DFT results

When HfCr2In [P4/mmm] is calculated with OFR2 (remark: not the ground state), the E_form is 0.20 eV per atom. When Zr2Ti2Ag [Cmmm] is calculated with SOGGA, the E_form is 0.00 eV per atom. We ran DFT (LDA) on Sr4SnGeO8 [Cmmm] (remark: doubtful: it includes the strain energy of another functional's geometry) and found that its E_form is -2.78 eV per atom. We ran hybrid DFT (HSE06) on FeNi7 [P-6m2] (remark: doubtful: it includes the strain energy of another functional's geometry) and found that its E_form is -0.06 eV per atom. We ran DFT (r2SCAN) on YScCO [P63mc] and found that its E_form is -2.07 eV per atom. When ScGeTaO6 [P42nm] is calculated with DFT (r2SCAN), the E_form is -2.91 eV per atom. We ran PET-OMat-S (machine-learned potential) on MnPt7 [I4/mmm] and found that its E_form is -0.19 eV per atom. We ran PET-OMat-S (machine-learned potential) on MnSi2 [Fm-3m] and found that its E_form is -0.09 eV per atom.